DFT results

Na2GeS3 in P21/c; DFT-r2SCAN; frequency of the most intense IR-active phonon: 393 cm-1; I_IR of the strongest band: 227 km/mol; ΣI_IR: 1462 km/mol; highest polar LO phonon frequency: 453 cm-1
MgInAlS4 in I-4; DFT-r2SCAN; frequency of the most intense IR-active phonon: 336 cm-1; I_IR of the strongest band: 888 km/mol; ΣI_IR: 2724 km/mol; highest polar LO phonon frequency: 486 cm-1
iron carbodiimide in P63/mmc; r2SCAN+U and HSE06; frequency of the most intense IR-active phonon: 2062 cm-1; I_IR of the strongest band: 4379 km/mol; ΣI_IR: 5475 km/mol; highest polar LO phonon frequency: 2227 cm-1
Ca2YAgS4 in P2/m; DFT-r2SCAN; frequency of the most intense IR-active phonon: 215 cm-1; I_IR of the strongest band: 1102 km/mol; ΣI_IR: 3801 km/mol; highest polar LO phonon frequency: 344 cm-1
BaPTe3 in P21/c; r2SCAN+rVV10 and r2SCAN; frequency of the most intense IR-active phonon: 357 cm-1; I_IR of the strongest band: 65.2 km/mol; ΣI_IR: 422 km/mol; highest polar LO phonon frequency: 380 cm-1
PtSnS in Pca21; DFT-r2SCAN; frequency of the most intense IR-active phonon: 175 cm-1; I_IR of the strongest band: 128 km/mol; ΣI_IR: 686 km/mol; highest polar LO phonon frequency: 330 cm-1
Na2MnGeO4 in Pc; r2SCAN+U and HSE06; frequency of the most intense IR-active phonon: 704 cm-1; I_IR of the strongest band: 532 km/mol; ΣI_IR: 3399 km/mol; highest polar LO phonon frequency: 792 cm-1
In7RhGeO8 in F-43m; DFT-r2SCAN; frequency of the most intense IR-active phonon: 363 cm-1; I_IR of the strongest band: 7128 km/mol; ΣI_IR: 13134 km/mol; highest polar LO phonon frequency: 672 cm-1
Mg2ScPN4 in Pmn21; DFT-r2SCAN; frequency of the most intense IR-active phonon: 827 cm-1; I_IR of the strongest band: 1660 km/mol; ΣI_IR: 9149 km/mol; highest polar LO phonon frequency: 978 cm-1
AgCd2GaS4 in Pmn21; DFT-r2SCAN; frequency of the most intense IR-active phonon: 263 cm-1; I_IR of the strongest band: 310 km/mol; ΣI_IR: 2179 km/mol; highest polar LO phonon frequency: 367 cm-1
beta-FeP4 in C2/c; DFT-r2SCAN; frequency of the most intense IR-active phonon: 374 cm-1; I_IR of the strongest band: 542 km/mol; ΣI_IR: 1816 km/mol; highest polar LO phonon frequency: 534 cm-1
BaZnBe2(BO3)2F2 in P-3; DFT-r2SCAN; frequency of the most intense IR-active phonon: 1250 cm-1; I_IR of the strongest band: 4756 km/mol; ΣI_IR: 10093 km/mol; highest polar LO phonon frequency: 1381 cm-1
MnCr2Se2S2 in F-43m; r2SCAN and HSE06; frequency of the most intense IR-active phonon: 293 cm-1; I_IR of the strongest band: 1113 km/mol; ΣI_IR: 1724 km/mol; highest polar LO phonon frequency: 348 cm-1
Sr6HoSc(BO3)6 in R-3; DFT-r2SCAN; frequency of the most intense IR-active phonon: 1195 cm-1; I_IR of the strongest band: 7419 km/mol; ΣI_IR: 24728 km/mol; highest polar LO phonon frequency: 1355 cm-1
rock-salt sodium chloride in Fm-3m; DFT-r2SCAN; frequency of the most intense IR-active phonon: 174 cm-1; I_IR of the strongest band: 244 km/mol; ΣI_IR: 244 km/mol; highest polar LO phonon frequency: 262 cm-1 [measured: zone-centre LO phonon 265 cm⁻¹ (derived from TO frequency and measured dielectric constants, Lyddane-Sachs-Teller relation)]
La3AlTe6 in Cmc21; r2SCAN+rVV10 and r2SCAN; frequency of the most intense IR-active phonon: 314 cm-1; I_IR of the strongest band: 392 km/mol; ΣI_IR: 2483 km/mol; highest polar LO phonon frequency: 326 cm-1